Simulation summary

Task: estimate the DFT (PBEsol) result for cubic diamond (carbon).
Answer: ΔE (vs. C2/m phase) -169.3 meV/atom

Task: estimate the vdW-DF3-opt1 result for AsSb in No. 225 (remark: doubtful: it includes the strain energy of another functional's geometry).
Answer: ΔE (vs. C2/m phase) 36.36 meV/atom

Task: estimate the RPA@r2SCAN result for cobalt monogermanide (CoGe) in No. 216.
Answer: ΔE (vs. C2/m phase) 802.0 meV/atom

Q: What does SOGGA give for Zr2PdSi2 in P4/mbm?
A: The ΔE (vs. C2/m phase) is 20.67 meV/atom.

Q: What does r2SCAN+D3(BJ) give for SbSe2 in No. 12 (relaxed from C2)?
A: The ΔE (vs. C2/m phase) is 0.44 meV/atom.

Task: estimate the BLYP result for In4Bi in No. 164 (remark: doubtful: it includes the strain energy of another functional's geometry).
Answer: ΔE (vs. C2/m phase) 19.53 meV/atom

Task: estimate the LDA (VWN) result for AlMo in No. 166 (remark: doubtful: it includes the strain energy of another functional's geometry).
Answer: ΔE (vs. C2/m phase) 140.5 meV/atom

Q: What does PBEsol+SOC give for molybdenum diphosphide (MoP2) in No. 36 (remark: doubtful: it includes the strain energy of another functional's geometry)?
A: The ΔE (vs. C2/m phase) is -16.89 meV/atom.

Q: What does SevenNet-l3i5 (machine-learned potential) give for GaSb2Se in No. 160?
A: The ΔE (vs. C2/m phase) is 74.52 meV/atom.

Q: What does LDA (VWN) give for RuBi2 in No. 58 (remark: doubtful: it includes the strain energy of another functional's geometry)?
A: The ΔE (vs. C2/m phase) is -33.99 meV/atom.

Task: estimate the OFR2 result for YCuS2 in No. 62 (remark: doubtful: it includes the strain energy of another functional's geometry).
Answer: ΔE (vs. C2/m phase) 6.47 meV/atom

Task: estimate the PET-OMAD-S (machine-learned potential) result for CuAsSe4 in No. 15 (remark: doubtful: it relaxed to a cell whose proportions differ from the given one's by over 8%).
Answer: ΔE (vs. C2/m phase) 107.8 meV/atom

Q: What does DFT (LDA) give for NbAs2 in C2/m (started as C2) (remark: doubtful: it includes the strain energy of another functional's geometry)?
A: The ΔE (vs. C2/m phase) is -0.07 meV/atom.

Q: What does RPA@r2SCAN give for α-O in C2/m (started as C2/c) (remark: doubtful: the result may have an error that comes from the set-up or the analysis)?
A: The ΔE (vs. C2/m phase) is -10.98 meV/atom.

Q: What does hybrid DFT (HSE06) give for Al3S4 in No. 227 (remark: doubtful: it includes the strain energy of another functional's geometry)?
A: The ΔE (vs. C2/m phase) is -25.01 meV/atom.